Simulation summary

Within r²SCAN+D3(BJ), Si incorporated on the Al sublattice in trigonal Rb<sub>2</sub>LiAlF<sub>6</sub> [P-3m1, trigonal] (1-in-6 replacement) is found to have an energy of substitution of 5.98 eV. Within DFT (PBEsol), La incorporated on the Ba sublattice (14-fold site) in hexagonal Ba<sub>5</sub>Bi<sub>3</sub> [P6<sub>3</sub>/mcm, hexagonal] (1-in-20 replacement) is found to have an energy of substitution of 0.64 eV.